Calculated properties

## Sc2CF2 (#166)
HSE06+D3 results
volume per atom: 13.3 Å3/atom